Computed values

Within LAK on r2SCAN geometries, an O atom (bonded to 3 In and 1 Zn; 2.83 Å from the defect) at interstitial H (charge -1; as H on metal; nearest metals In at 1.9 Å, In at 2.3 Å, Ga at 3.2 Å, In at 3.2 Å and In at 3.3 Å) in reduced-density amorphous InGaZnO4 (ρ = 5.53 g cm⁻³) (remark: such values missed their lab check; a learned potential made the glass; usually not the lowest form at this charge) is found to have a ¹⁷O quadrupolar coupling constant C_Q of 1.69 MHz.